DFT results

DFT (PBE) gives PtAlGa (space group F-43m, #216) (remark: doubtful) a D(E) averaged from about 0.4 eV below to about 0.4 eV above EF of 0.344 states/eV per atom.